Computed values

- C6H17BiN2O5 in P-1: HSE06+D3 computed band gap 2.78 eV
- SnAu2SbBi2 in Cm, at 4 GPa: optPBE-vdW (remark: doubtful: the k-mesh, or the interpolation on it, may be too coarse) density of states within about 0.2 eV of the Fermi level 0.343 states/eV per atom
- hexagonal LaZnAl in P63mc: r²SCAN volume 23.9 Å³/atom
- monoclinic MgVI4 in P2/m: PET-OMat-S+D3(BJ) (machine-learned potential) (remark: without LO-TO splitting) highest zone-center phonon 249 cm-1
- monoclinic Ge7Si in Cm, +2.25% uniaxial strain along [100]: Tersoff (force field) volume 22.6 Å³/atom
- orthorhombic MgCd3O4 in Cmmm, Cmmm order: HSE06 lattice constant a 6.517 Å, lattice constant b 9.214 Å, lattice constant c 3.246 Å, density 7.251 g/cm³, mean distance to the nearest neighbour 2.249 Å
- cubic SiO2 in Fd-3m, +1.5% uniaxial strain along [111]: Tersoff (force field) energy relative to the unstrained cell 1.508 meV/atom, uniaxial stress, positive in tension 1.785 GPa
- SrGeSb2O8 in C2/m: GGA-PBEsol formation energy -1.67 eV/atom
- orthorhombic HfTi2Pd4Sb4 in Ama2: MS2 (remark: doubtful: it includes the strain energy of another functional's geometry) formation energy -0.66 eV/atom
- hexagonal AuNi2Sn3 in P63/mmc: SevenNet-0 (machine-learned potential) (remark: without LO-TO splitting) highest zone-center phonon 200 cm-1
- rhombohedral Ti2RuAl2 in R3m: EV93 computed band gap 0.00 eV
- Y3Cu2Au in P4/mmm: LDA density of states within about 0.2 eV of the Fermi level 0.592 states/eV per atom
- monoclinic CsInSe3 in Cc: BEEF-vdW computed smallest direct gap 1.755 eV
- 1T-SiTe2 in P-3m1, -1.5% uniaxial strain along [11-20]: BEEF-vdW volume 29.3 Å³/atom
- cubic BaSr3O4 in Pm-3m: GGA-PBEsol volume 17.9 Å³/atom
- orthorhombic Rb4ZrTiBi4 in I222: r²SCAN formation energy -0.48 eV/atom
- hexagonal V2MoCrN4 in P-6m2: r²SCAN formation energy -0.86 eV/atom
- trigonal TiReS4 in P-3m1, at 3 GPa: rev-vdW-DF2 density of states within about 0.4 eV of the Fermi level 0.638 states/eV per atom, spin polarisation near the Fermi level 8.19 %, largest spin moment on one atom 0.404 μB
- WPd6Au2 in C2/m: HSE06 computed band gap 0.00 eV
- C14H12N2O4 in P-1, +0.8% biaxial strain in the (001) plane: r2SCAN+rVV10 (remark: doubtful: the cell may not be fully relaxed) electron effective mass 2.84 m_e
- orthorhombic Hf2NbC2N in Imm2: r²SCAN density of states within about 0.2 eV of the Fermi level 0.275 states/eV per atom
- AsOF in P21, -1% biaxial strain in the (010) plane: rev-vdW-DF2 longest distance from F to its first shell of neighbours 1.827 Å, strain normal to the (010) plane 0.559 %
- rhombohedral Sr2LuIn3O8 in R-3m: MACE-MPA-0 (machine-learned potential) formation energy -2.47 eV/atom
- Mn4NbGa3 in I4/mmm: PET-OMat-S (machine-learned potential) volume 13.4 Å³/atom